First-principles data

## Hf5AlSn2 (C2/c), Ti substituting for Hf (15-fold site), 1 in 20
DFT-PBEsol results
substitution energy: 0.22 eV

## ilmenite-type nickel titanate, (11-20) face, 7.5 Å film
HISS results
remark: not the ground state
net magnetic moment: 0.40 μB per atom

## Al4Cu2Ir2Ru (No. 119)
DFT-PBEsol results
lowest optical phonon at the zone centre (negative if imaginary): 55.91 cm⁻¹

## TaW2MoN4 (P-6m2), (11-20) surface, 5.7 Å film
PET-OMat-S (machine-learned potential) results
surface energy: 1.90 J/m²

## AlPSe3 (No. 146), 2D slab, 4 layers
r²SCAN+D3(BJ) results
remark: doubtful
ionization potential: 3.79 eV

## HgZnSTe (P-4m2)
SevenNet-0 (machine-learned potential) results
shear modulus (Hill average): 10.24 GPa
Young's modulus (Hill average): 28.55 GPa
elastic constant C11: 64.21 GPa
elastic constant C12: 29.93 GPa
elastic constant C13: 38.82 GPa
elastic constant C33: 57.57 GPa

## RuIr3 (P63/mmc), (10-10) surface, 9.4 Å film
DFT (LDA) results
work function: 5.81 eV

## SnHfS2Te2 (No. 164)
r²SCAN+D3(BJ) results
lattice constant a: 3.797 Å
lattice constant c: 12.66 Å

## Fe2Co3Si3 (Amm2)
DFT (LDA) results
density of states within about 0.4 eV of the Fermi level: 0.933 states/eV per atom
spin polarisation near the Fermi level: -21.16 %
highest zone-centre vibration of the computed cell: 473.9 cm⁻¹
largest spin moment on one atom: 0.883 μB
magnetocrystalline anisotropy (positive for an easy axis): 0.013 meV/atom
magnetocrystalline anisotropy per volume (positive for an easy axis): 0.210 MJ/m³

## Zr3SSe3Te2 (P3m1), As substituting for Te (site 1 of 2), 1 in 8
DFT (LDA) results
density of states within about 0.4 eV of the Fermi level: 0.252 states/eV per atom

## NiSO (No. 129)
OFR2 results
theoretical band gap: 0.00 eV

## Ti3Cr3CN5 (P3m1), neutral Cr vacancy (site 3 of 3), 48-atom cell, from the pure elements
PET-OMat-S (machine-learned potential) results
remark: not the ground state
formation energy: 1.23 eV

## In2Ti6N (No. 164), (10-10) face, 20.4 Å film
r²SCAN+D3(BJ)-ATM results
surface energy: 1.95 J/m²

## CaOBr (No. 12)
rVV10 results
hole mass (harmonic mean over directions): 1.083 m_e

## Pd12Ti3Zr (No. 164)
HISS results
volume: 14.9 Å³ per atom

## Nb14MoRh (P4/mmm), neutral Nb vacancy (site 2 of 5), 32-atom cell, from the pure elements
AM05 results
remark: doubtful: it includes the strain energy of another functional's geometry
formation energy: 2.81 eV